DFT results

At the HSE06-D3(BJ)//r2SCAN+rVV10 with a ωB97M-V cluster correction level, the etch step (*N)2(*NH)SiH + HF(g) → (*N)2SiHF···*NH2 (HF adding across the Si-N back bond (to *NH)) on β-Si3N4(0001) with 6.0 × 10¹⁴ NH2/cm² and 6.0 × 10¹⁴ NH/cm² (1.50 nm² cell) (remark: r2SCAN+rVV10 missed its lab check on barriers; a higher saddle may lie on the way) shows an activation barrier relative to the adsorbed reactants of 1.19 eV, a saddle-point energy relative to the separated-reactant asymptote of 0.48 eV and a ΔE‡_rev of 0.40 eV.

According to DFT-r2SCAN, asymmetric CSL boundary of fcc Cu with an F interstitial, Σ75, 52.2°, (3 -4 0)/(2 -11 10) (site ranked 9 of 62 from the most stable by a learned potential, 1.04 solute atoms per nm²) has a min. F-Cu interatomic distance, d_min of 2.07 Å, a Bader charge of the F solute of -0.77 e and a fluorine solute atomic volume from Voronoi tessellation of 11.0 Å^3.

At the DFT (LDA) level, wurtzite Al0.67Sc0.33N with La on 4.17% of the cation sites (stress-free, one quasi-random Al30Sc16La2N48 cell) (remark: the same calculation in r2SCAN+rVV10 missed its lab check) shows an electromechanical coupling coefficient k_t² of 23.1 %.

According to r2SCAN molecular dynamics, one impact of a neutral 25 eV Ar atom on bare (0001) face of Ru (incident along the normal, aimed at a point 0.1 Å from the highest Ru atom, on a line that passes 0.10 Å from Ru at the top and 1.48 Å from Ru 2.0 Å below the top, slab at 0 K, depths below the host's highest atom, negative above it) (remark: one trajectory, not a mean) has an instantaneous depth of the bombarding particle 1.2 fs into the trajectory of -4.12 Å, an instantaneous depth of the bombarding particle 7.1 fs into the trajectory of -3.47 Å, an instantaneous depth of the bombarding particle 13 fs into the trajectory of -2.82 Å, an instantaneous depth of the bombarding particle 19 fs into the trajectory of -2.17 Å, an instantaneous depth of the bombarding particle 25.5 fs into the trajectory of -1.54 Å and an instantaneous depth of the bombarding particle 28.4 fs into the trajectory of -1.39 Å.